{"formula": "AgIn₂SbO₆", "sg": "R3, #146", "case": "121Sb Mössbauer spectroscopy", "xc": "r²SCAN", "Sb IS vs. InSb [mm/s]": 7.44, "quadrupolar coupling constant at the Sb nucleus [mm/s]": -0.72, "Vzz(Sb) [×10²¹ V/m²]": 1.65, "antimony electric field gradient (EFG) asymmetry parameter": 0.00}
{"formula": "Cs₂KGaSb₂ (cesium potassium gallium antimonide)", "sg": "Ibam, #72", "case": "121Sb Mössbauer spectroscopy", "xc": "r²SCAN+rVV10", "Sb IS vs. InSb [mm/s]": 0.54, "quadrupolar coupling constant at the Sb nucleus [mm/s]": 11.53, "Vzz(Sb) [×10²¹ V/m²]": -26.3, "antimony electric field gradient (EFG) asymmetry parameter": 0.35}